Simulation summary

dissociation of adsorbed SiClI2 into SiI2* and Cl* on Si-terminated TaSi2(10-12) / r²SCAN+rVV10//rev-vdW-DF2 (remark: not checked against measurements) / ΔE of reaction with adsorbates at infinite separation -0.31 eV
an isolated pair of neutral Ar and I atoms, lowest electronic state found, spin-unrestricted / scalar-relativistic r²SCAN / ⟨S²⟩(R = 3.25 Å) 0.76 / ⟨S²⟩(R = 3.5 Å) 0.75
VP2 in C2/m / rev-vdW-DF2 / highest phonon wavenumber, LO-TO splitting not included 462 cm⁻¹ / ZPE 0.056 eV atom⁻¹ / lattice vibrational entropy at T = 298 K per mol of formula units 56.7 J/(mol K)
Rh(110) with one top-layer Rh atom replaced by Pt / RPBE on rescaled rev-vdW-DF2 geometries (remark: the same calculation in rev-vdW-DF2 missed its lab check on pure metals; run without spin, though it may be magnetic) / Pt-for-Rh substitution energy vs. solid platinum and rhodium -0.36 eV / segregation energy relative to the equivalent site 5.2 Å below the surface (negative if this site is favored) -0.31 eV